## CaAu7 (space group Fm-3m, cubic)
r2SCAN meta-GGA results
plasma frequency: 6.88 eV
rms Fermi velocity ⟨v_F²⟩^(1/2): 9.06 ×10⁵ m/s
λ × ρ0: 10.5 ×10⁻¹⁶ Ω m²

## Ni3Pd12Zn (space group P4/mmm)
r2SCAN meta-GGA results
plasma frequency: 5.20 eV
rms Fermi velocity ⟨v_F²⟩^(1/2): 3.55 ×10⁵ m/s
λ × ρ0: 8.70 ×10⁻¹⁶ Ω m²
ωp,min: 4.91 eV
maximum plasma frequency: 5.34 eV
resistivity × MFP along the best axis: 7.99 ×10⁻¹⁶ Ω m²

## Pd8P2Te (space group C2/m, monoclinic)
r2SCAN meta-GGA results
plasma frequency: 3.40 eV
rms Fermi velocity ⟨v_F²⟩^(1/2): 4.16 ×10⁵ m/s
λ × ρ0: 19.5 ×10⁻¹⁶ Ω m²
ωp,min: 3.00 eV
maximum plasma frequency: 3.74 eV
resistivity × MFP along the best axis: 15.6 ×10⁻¹⁶ Ω m²

## YFePdGe2 (space group I-4m2, tetragonal)
r2SCAN meta-GGA results
plasma frequency: 1.93 eV
rms Fermi velocity ⟨v_F²⟩^(1/2): 2.55 ×10⁵ m/s
λ × ρ0: 34.7 ×10⁻¹⁶ Ω m²
ωp,min: 1.93 eV
maximum plasma frequency: 1.94 eV
resistivity × MFP along the best axis: 33.9 ×10⁻¹⁶ Ω m²

## FrNbTe3 (space group P63mc, hexagonal)
r2SCAN+rVV10 results
plasma frequency: 0.99 eV
rms Fermi velocity ⟨v_F²⟩^(1/2): 2.53 ×10⁵ m/s
λ × ρ0: 139 ×10⁻¹⁶ Ω m²
ωp,min: 0.96 eV
maximum plasma frequency: 1.05 eV
resistivity × MFP along the best axis: 123 ×10⁻¹⁶ Ω m²

## γ-Nb4N3 (space group I4/mmm)
r2SCAN meta-GGA results
plasma frequency: 5.50 eV
rms Fermi velocity ⟨v_F²⟩^(1/2): 6.29 ×10⁵ m/s
λ × ρ0: 10.7 ×10⁻¹⁶ Ω m²
ωp,min: 4.33 eV
maximum plasma frequency: 6.00 eV
resistivity × MFP along the best axis: 9.49 ×10⁻¹⁶ Ω m²

## Sr6Pt2Ag (space group P-31m, trigonal)
r2SCAN meta-GGA results
plasma frequency: 2.34 eV
rms Fermi velocity ⟨v_F²⟩^(1/2): 3.96 ×10⁵ m/s
λ × ρ0: 37.5 ×10⁻¹⁶ Ω m²
ωp,min: 1.98 eV
maximum plasma frequency: 2.50 eV
resistivity × MFP along the best axis: 34.1 ×10⁻¹⁶ Ω m²

## Ca2AuSn (space group Fm-3m, cubic)
r2SCAN meta-GGA results
plasma frequency: 4.90 eV
rms Fermi velocity ⟨v_F²⟩^(1/2): 7.53 ×10⁵ m/s
λ × ρ0: 16.2 ×10⁻¹⁶ Ω m²

## Sr3Au4Zn4 (space group Immm)
r2SCAN meta-GGA results
plasma frequency: 4.56 eV
rms Fermi velocity ⟨v_F²⟩^(1/2): 6.14 ×10⁵ m/s
λ × ρ0: 15.6 ×10⁻¹⁶ Ω m²
ωp,min: 4.26 eV
maximum plasma frequency: 5.02 eV
resistivity × MFP along the best axis: 12.9 ×10⁻¹⁶ Ω m²

## WAlB (space group Cmcm)
r2SCAN meta-GGA results
plasma frequency: 3.39 eV
rms Fermi velocity ⟨v_F²⟩^(1/2): 5.29 ×10⁵ m/s
λ × ρ0: 24.1 ×10⁻¹⁶ Ω m²
ωp,min: 2.19 eV
maximum plasma frequency: 4.28 eV
resistivity × MFP along the best axis: 15.6 ×10⁻¹⁶ Ω m²

## Y4GeCSb (space group Cmcm, orthorhombic)
r2SCAN meta-GGA results
plasma frequency: 2.37 eV
rms Fermi velocity ⟨v_F²⟩^(1/2): 3.13 ×10⁵ m/s
λ × ρ0: 29.9 ×10⁻¹⁶ Ω m²
ωp,min: 2.27 eV
maximum plasma frequency: 2.49 eV
resistivity × MFP along the best axis: 28.3 ×10⁻¹⁶ Ω m²

## Ti9InGa2 (space group P4/mmm, tetragonal)
r2SCAN meta-GGA results
plasma frequency: 2.49 eV
rms Fermi velocity ⟨v_F²⟩^(1/2): 2.18 ×10⁵ m/s
λ × ρ0: 18.3 ×10⁻¹⁶ Ω m²
ωp,min: 2.42 eV
maximum plasma frequency: 2.53 eV
resistivity × MFP along the best axis: 17.6 ×10⁻¹⁶ Ω m²

## YRh2Sn (space group P4/mmm)
r2SCAN meta-GGA results
plasma frequency: 3.96 eV
rms Fermi velocity ⟨v_F²⟩^(1/2): 4.56 ×10⁵ m/s
λ × ρ0: 16.4 ×10⁻¹⁶ Ω m²
ωp,min: 2.90 eV
maximum plasma frequency: 5.50 eV
resistivity × MFP along the best axis: 9.07 ×10⁻¹⁶ Ω m²

## Ta4C3N (space group Pm-3m, cubic)
r2SCAN meta-GGA results
plasma frequency: 8.45 eV
rms Fermi velocity ⟨v_F²⟩^(1/2): 9.46 ×10⁵ m/s
λ × ρ0: 6.61 ×10⁻¹⁶ Ω m²

## Cs3Tl2Te4 (space group C2/c)
r2SCAN+rVV10 results
plasma frequency: 1.37 eV
rms Fermi velocity ⟨v_F²⟩^(1/2): 3.24 ×10⁵ m/s
λ × ρ0: 87.0 ×10⁻¹⁶ Ω m²
ωp,min: 0.15 eV
maximum plasma frequency: 2.32 eV
resistivity × MFP along the best axis: 30.4 ×10⁻¹⁶ Ω m²

## HfZr8Co2 (space group P-1)
r2SCAN meta-GGA results
plasma frequency: 1.98 eV
rms Fermi velocity ⟨v_F²⟩^(1/2): 1.85 ×10⁵ m/s
λ × ρ0: 25.1 ×10⁻¹⁶ Ω m²
ωp,min: 1.80 eV
maximum plasma frequency: 2.20 eV
resistivity × MFP along the best axis: 21.0 ×10⁻¹⁶ Ω m²

## ScWB3 (space group Cmcm)
r2SCAN meta-GGA results
plasma frequency: 3.49 eV
rms Fermi velocity ⟨v_F²⟩^(1/2): 5.31 ×10⁵ m/s
λ × ρ0: 22.6 ×10⁻¹⁶ Ω m²
ωp,min: 3.02 eV
maximum plasma frequency: 3.79 eV
resistivity × MFP along the best axis: 19.5 ×10⁻¹⁶ Ω m²

## Mg5Rh6Ge (space group Immm)
r2SCAN meta-GGA results
plasma frequency: 5.31 eV
rms Fermi velocity ⟨v_F²⟩^(1/2): 6.57 ×10⁵ m/s
λ × ρ0: 11.8 ×10⁻¹⁶ Ω m²
ωp,min: 5.24 eV
maximum plasma frequency: 5.39 eV
resistivity × MFP along the best axis: 11.6 ×10⁻¹⁶ Ω m²

## SrCu2GaF8 (space group P-1, triclinic)
r2SCAN+U results
plasma frequency: 0.71 eV
rms Fermi velocity ⟨v_F²⟩^(1/2): 0.73 ×10⁵ m/s
λ × ρ0: 74.9 ×10⁻¹⁶ Ω m²
ωp,min: 0.24 eV
maximum plasma frequency: 0.95 eV
resistivity × MFP along the best axis: 45.2 ×10⁻¹⁶ Ω m²

## FeCo5Ga6 (space group Immm)
r2SCAN meta-GGA results
plasma frequency: 3.21 eV
rms Fermi velocity ⟨v_F²⟩^(1/2): 3.93 ×10⁵ m/s
λ × ρ0: 20.2 ×10⁻¹⁶ Ω m²
ωp,min: 2.68 eV
maximum plasma frequency: 3.62 eV
resistivity × MFP along the best axis: 15.8 ×10⁻¹⁶ Ω m²

## Sr2Pd4InGa3 (space group P-4m2)
r2SCAN meta-GGA results
plasma frequency: 4.82 eV
rms Fermi velocity ⟨v_F²⟩^(1/2): 6.14 ×10⁵ m/s
λ × ρ0: 13.7 ×10⁻¹⁶ Ω m²
ωp,min: 3.78 eV
maximum plasma frequency: 5.27 eV
resistivity × MFP along the best axis: 11.1 ×10⁻¹⁶ Ω m²

## Sc2V2C3 (space group C2/m, monoclinic)
r2SCAN meta-GGA results
plasma frequency: 3.13 eV
rms Fermi velocity ⟨v_F²⟩^(1/2): 3.03 ×10⁵ m/s
λ × ρ0: 16.7 ×10⁻¹⁶ Ω m²
ωp,min: 2.21 eV
maximum plasma frequency: 4.07 eV
resistivity × MFP along the best axis: 9.92 ×10⁻¹⁶ Ω m²

## CrMn2GeN (space group P-4m2)
r2SCAN meta-GGA results
plasma frequency: 3.55 eV
rms Fermi velocity ⟨v_F²⟩^(1/2): 4.43 ×10⁵ m/s
λ × ρ0: 17.6 ×10⁻¹⁶ Ω m²
ωp,min: 2.07 eV
maximum plasma frequency: 4.09 eV
resistivity × MFP along the best axis: 13.5 ×10⁻¹⁶ Ω m²

## Nb4GaC2Sb (space group P-6m2, hexagonal)
r2SCAN meta-GGA results
plasma frequency: 4.27 eV
rms Fermi velocity ⟨v_F²⟩^(1/2): 5.59 ×10⁵ m/s
λ × ρ0: 16.2 ×10⁻¹⁶ Ω m²
ωp,min: 2.55 eV
maximum plasma frequency: 4.90 eV
resistivity × MFP along the best axis: 12.8 ×10⁻¹⁶ Ω m²